HSE06 on r2SCAN+rVV10 geometries run on a free-standing (100) film of 6 cation layers cut from polar orthorhombic (Pca21) Hf0.5Zr0.5O2, polar axis c, Hf and Zr in alternate planes, at +3% biaxial strain, bare (remark: not checked against measurements) finished: relative energy of the identically strained bulk counterpart (unstrained monoclinic P21/c bulk taken as zero) = 153.5 meV per cation
LDA on r2SCAN+rVV10 geometries run on unsupported (001) nanosheet comprising 6 cationic layers of orthorhombic Pca21-ZrO2, polar axis: c, biaxial strain: -3%, adsorbates: none, face labels: by as-cut polarization (remark: not checked against measurements) finished: relative energy of the identically strained bulk counterpart (unstrained monoclinic P21/c bulk taken as zero) = 74.6 meV per cation
one-shot HSE06 on r2SCAN+rVV10 orbitals and geometries run on slab model of the cubic HfO2 (111) surface (Fm-3m, free-standing, 5 cation layers), at -3% biaxial strain, bare, held to its symmetry (remark: not checked against measurements) finished: relative energy of the identically strained bulk counterpart (unstrained monoclinic P21/c bulk taken as zero) = 304.4 meV per cation